Calculated properties

Calculations on Bi substituting for Sn (next to 6 S) in SnSSe (space group P3m1) (1 in 8) with r2SCAN+rVV10 (remark: doubtful: the moment doesn't fit the electron count, so bands are partly filled on this k-mesh) yield a net spin moment of the cell of 0.555 μB and a largest spin moment on one atom of 0.050 μB.

Calculations on a neutral Scᵢ center in scandium(III) oxide (space group No. 167) (supercell size: 40 atoms) with GGA-PBEsol (remark: doubtful) yield a net spin moment of the cell of 0.227 μB and a largest spin moment on one atom of 0.013 μB.

With PBE+D3(BJ), we obtain for a neutral V_As center (site 2 of 3) in In₄Al₂As₃Sb₃ (space group No. 1) (supercell size: 24 atoms) (remark: doubtful) a net spin moment of the cell of 0.002 μB and a largest spin moment on one atom of 0.000 μB.

Calculations on a neutral C vacancy (next to 2 C) in GeC3 (space group P-4m2) (32-atom cell) with optB88-vdW (remark: doubtful: the moment doesn't fit the electron count, so bands are partly filled on this k-mesh) yield a net spin moment of the cell of 0.772 μB and a largest spin moment on one atom of 0.118 μB.